Within DFT-r2SCAN, Cd5S4Se [I4/m] (uniaxial strain ∥ [001]: -2%) is found to have a median of the optical transition energies of 4.904 eV, an energy difference ΔE with respect to the unstrained lattice of 3.177 meV per atom and a longitudinal stress in uniaxial tension (+) or compression (−) of -2.341 GPa.
Within LAK, Mg2AsN3 [Cmc2_1] (under +1.12% shear between [100] and [001]) is found to have a median of the optical transition energies of 9.086 eV.
Within mTASK, HfV2WO10 [P4] is found to have a median of the optical transition energies of 6.363 eV.
kesterite Cu2ZnGeS4 [I-4] (-3% uniaxial strain along [110]) was studied in DFT-PBEsol, where its median of the optical transition energies equals 4.006 eV, its energy difference ΔE with respect to the unstrained lattice equals 5.420 meV per atom and its longitudinal stress in uniaxial tension (+) or compression (−) equals -3.090 GPa.
Within r2SCAN+D3(BJ), HfO3 [Cmcm] (+1% biaxial strain in the (010) plane, other dimensions held) is found to have a median of the optical transition energies of 9.986 eV, an energy difference ΔE with respect to the unstrained lattice of 2.217 meV per atom and a mean in-plane stress σ∥ (positive = tensile) of 3.611 GPa.
Within DFT-r2SCAN, ZnInAsSe [R3m] is found to have a median of the optical transition energies of 4.451 eV.
Cd2HgSe2Te [P3m1] was studied in DFT-r2SCAN, where its median of the optical transition energies equals 3.468 eV.
Cd3HgS4 [Amm2] (+1.5% biaxial strain parallel to (010), zero out-of-plane strain) was studied in v2-sregTM, where its median of the optical transition energies equals 4.954 eV.
Within DFT-PBEsol, Na2BeGeP2 [P3m1] (lattice parameters set to Na2BeGeAs2 values) is found to have a median of the optical transition energies of 3.278 eV.
Within DFT-PBEsol, Sb2O3 [R-3c] is found to have a median of the optical transition energies of 5.472 eV.
Within DFT-PBEsol, Ba3V2O8 [R-3m] (-1% uniaxial strain along [1-100]) is found to have a median of the optical transition energies of 7.437 eV, an energy difference ΔE with respect to the unstrained lattice of 0.475 meV per atom and a longitudinal stress in uniaxial tension (+) or compression (−) of -0.811 GPa.
Within SG4, MgCd2Zn2O5 [F222] is found to have a median of the optical transition energies of 3.826 eV.